Calculated properties

crystal  space group  theory  formation enthalpy [eV/atom]
lutetium titanium oxide Lu₂TiO₅  Cmcm  DFT-r2SCAN  -3.6
Ge₅As₂Te₈  P3̄m1  r²SCAN+D4  0.0
AgIn₂₄As₇Se₂₄  P1  r²SCAN+rVV10  -0.5
Cs7NaHg4Ge4Te16  C2  HSEsol  -0.6